Computed values

When an individual Na atom on the (111) surface of Rh is calculated with RPBE (remark: the same calculation in r2SCAN+rVV10 missed its lab check on metal adatoms), the E_ad, free-atom reference (negative for exothermic adsorption) is -2.135 eV.
We ran RPBE on a single Co adatom on two layers of pseudomorphic Ru on Pt(111) (remark: the same calculation in r2SCAN+rVV10 missed its lab check on metal adatoms; the added element's arrangement is assumed) and found that its E_ad, free-atom reference (negative for exothermic adsorption) is -3.491 eV.
We ran r²SCAN+rVV10 on an individual Sn atom on the (111) surface of Au (remark: this method missed its lab check on metal adatoms) and found that its E_ad, free-atom reference (negative for exothermic adsorption) is -3.738 eV.
We ran r²SCAN+rVV10 on a single Co adatom on Cu(100) with W in a quarter of its top layer (remark: this method missed its lab check on metal adatoms; the adatom is metastable, as it's lower once it enters or rearranges the surface; the adatom is partly embedded, or the surface buckles under it; the added element's arrangement is assumed) and found that its E_ad, free-atom reference (negative for exothermic adsorption) is -4.631 eV.